With HSE06+D3(BJ)//r2SCAN+rVV10, we obtain for a single Os adatom on monolayer 1T-HfS2 (remark: the same calculation in r2SCAN+rVV10 missed its lab check on metal adatoms) an adsorption energy from the free atom (negative if bound) of -4.767 eV.
Calculations on a B atom (bonded to 3 C, and to O of the surface) of intact adsorbed BMe3 on hydroxylated monoclinic HfO2(-111) surface (2.3 terminal OH/nm², 2.3 bridging OH/nm²) (coverage 0.76 per nm²) with r2SCAN ΔSCF on r2SCAN+rVV10 geometries (remark: not checked against measurements) yield a core-level B 1s binding-energy shift (relative to B bonded to 3 C in gaseous BMe3) of -2.37 eV, an initial-state part of the B 1s shift (relative to B bonded to 3 C in gaseous BMe3) of -0.69 eV and a final-state (screening) part of the B 1s shift (relative to B bonded to 3 C in gaseous BMe3) of -1.68 eV.